Crystal; Case; Method; Remark; C_Q(⁶⁷Zn) [MHz]
underdense amorphous InGaZnO4 of density 5.24 g/cm³; Zn atom (bonded to 4 O at 1.92 to 2.22 Å), defect-free, melt-quenched sample 2; LAK on r2SCAN geometries; "such values missed their lab check; a learned potential made the glass; the sign means little, as η is near 1"; 28.3